Calculations on C<sub>8</sub>H<sub>16</sub>N<sub>2</sub>O<sub>8</sub>S<sub>2</sub> in #2 (-0.5% uniaxial deformation along [001]) with HISS yield a calculated energy band gap of 5.4 eV.
With HSE06+D3, we obtain for In<sub>3</sub>GaTe<sub>2</sub>Se<sub>2</sub> in #160 (+2.4% biaxial (0001) strain at constant perpendicular cell length) a calculated energy band gap of 0.4 eV.
Calculations on Sc<sub>5</sub>P<sub>4</sub>S in #139 (at 6 GPa) with HISS yield a calculated energy band gap of 0.0 eV.
Calculations on NiCu<sub>6</sub> in #12 with HSE12 yield a calculated energy band gap of 0.0 eV.